Within DFT (PBEsol), Cl on the S site in zincblende ZnS (1 of 16 replaced) is found to have a substitution energy of 1.74 eV.